Simulation summary

Sr2Pt4AgBi3 (P-4m2) was studied in N12, where its atomic volume equals 24.4 Å³ per atom.

Cr8Co (I4/mmm) (-1.2% uniaxial strain along [100]) was studied in r²SCAN (remark: doubtful), where its atomic volume equals 11.3 Å³ per atom.